Simulation summary

compound & symmetry & system & functional & remark & eigenvalue of A(²⁹Si) closest to zero [MHz] & ²⁹Si principal hyperfine coupling constant (intermediate in magnitude) [MHz] & ²⁹Si A-tensor eigenvalue of greatest magnitude [MHz] \\
\hline
4H-silicon carbide & - & Si-site vanadium, 4H polytype, charge -1, spin 1, on the quasi-cubic site of Si, about C3v symmetry, nucleus: Si with 4 C at 1.85 to 1.91 Å, 3.14 Å from the atom with the most spin, mean of 3 alike & hybrid DFT (HSE06) & the isotropic part lacks core polarization & -13.2 & -13.4 & -15.8 \\
silicon (Si) & - & Ca_i defect, charge 0, spin 1, about C3v symmetry, nucleus: Si with 4 Si at 2.34 to 2.49 Å and 1 Ca at 2.82 Å, 2.82 Å from the atom with the most spin, mean of 3 alike & hybrid DFT (HSE06) & probably depends on the cell's size; the isotropic part lacks core polarization & 0.36 & 2.47 & 3.64 \\
alpha-quartz silica & P3_221 & (Na_i + C_O) complex, charge 0, spin 1/2, about C1 symmetry, nucleus: Si with 3 O at 1.61 to 1.64 Å and 1 C at 1.82 Å, 1.82 Å from the atom with the most spin & hybrid DFT (HSE06) & the isotropic part lacks core polarization & 40.4 & 44.3 & 45.6 \\
beta-silicon nitride & - & (V_N + Hf_Si) complex, charge 0, spin 1/2, on the N site with 3 Si at a mean 1.73 Å, about Cs symmetry, nucleus: Si with 3 N at 1.75 Å, 2.76 Å from the atom with the most spin & hybrid DFT (HSE06) & the isotropic part lacks core polarization & -327 & -328 & -397 \\